W2Co3Al [Cmmm] by PBEsol+DMFT -> maximum long-time d-shell magnetic moment in the paramagnetic phase 0.203 Bohr magnetons, largest instantaneous d-shell magnetic moment 1.428 Bohr magnetons, ratio of the quasiparticle effective mass to the band mass 1.307
TiPtCu2 [Cmcm] by PBEsol+DMFT -> maximum long-time d-shell magnetic moment in the paramagnetic phase 0.294 Bohr magnetons, largest instantaneous d-shell magnetic moment 1.623 Bohr magnetons, ratio of the quasiparticle effective mass to the band mass 1.188